{"compound": "thallium plutonium fluoride TlPu2F8", "space_group": "C2/m", "method": "r2SCAN+U", "mean atomic volume [Å3/atom]": 15.8}